Simulation summary

At the r2SCAN meta-GGA level, the (010) surface of Fe4Co5Ge in C2/m shows a specific surface energy of 2.4 J/m^2.
According to r2SCAN meta-GGA, the (0001) surface of Ru3Os in P63/mmc has a specific surface energy of 2.9 J/m^2.